Calculated properties

| formula | space group | functional | result |
|---|---|---|---|
| RaHgF4 | C2/c | r²SCAN | m_h* along b 3.7 mₑ; m* of holes at 15° from the c-axis 4.3 mₑ; m* of holes at 15° from the normal to (100) 7.8 mₑ |
| C7H12Cl3CuNO | P-1 | r2SCAN+rVV10 | m*_h,∥c 2.6 mₑ |
| BiCuW2O8 | P-1 | r²SCAN | hole effective mass m_h* at 16° from [010] 2.7 mₑ; m* of holes at 16° from the normal to (100) 4.4 mₑ; hole effective mass at 8° from the c* axis 25 mₑ |
| Zn3Co2Fe12O24 | Imm2 | r2SCAN+U | hole effective mass along the a axis 4.3 mₑ; m*_h,∥c 4.6 mₑ; m_h* along b 19 mₑ |
| AgMgF4 | P2_1/c | r²SCAN | hole effective mass at 8° from the c* axis 13 mₑ; hole effective mass m_h* at 8° from [100] 41 mₑ |
| SrH4P2O6 | P-1 | r2SCAN+rVV10 | hole mass 20° off [1−10] 4.0 mₑ; m* of holes at 18° from the normal to (100) 10 mₑ; m* of holes at 17° from the c-axis 18 mₑ |
| Dy5V2O12 | P-1 | r2SCAN+U | hole effective mass along the a axis 3.3 mₑ |
| Lu2Si2O7 | P2_1/c | r²SCAN | m* of holes at 23° from the c-axis 1.6 mₑ; m* of holes at 23° from the normal to (100) 4.6 mₑ; m_h* along b 5.4 mₑ |